r2SCAN molecular dynamics predicts that the tungsten recoil atom in WS2 (2H polytype (6 S neighbours), 150-atom box at 0 K on the r2SCAN+rVV10 lattice, knock-on aimed ~3° off one bond, into its partner, 3° from head-on at a bonded neighbour, 130° from the c axis, clearing the S atom 2.4 Å ahead by 0.1 Å, single 27.1 eV knock-on run) has a time of maximum potential energy of 176.8 fs, a distance between the recoiling atom and its original site at the time of maximum PE of 4.14 Å, a minimum S–S distance reached in the cell of 1.81 Å, a closest approach between any sulfur atom and any tungsten atom in the cell of 1.71 Å and a minimum W–W distance reached in the cell of 2.41 Å.